formula & space group & functional & magnetization M [μ_B/atom] \\
\hline
ScRu3Ge & Fm-3m, no. 225 & r2SCAN meta-GGA & 0.06 \\